Compound & Symmetry & Case & Theory & Calculated E$_{g}$ [eV] \\
\hline
TlBiSeTe & R3m & (11-20) surface, 6.6 Å film & DFT-r2SCAN & 0.41 \\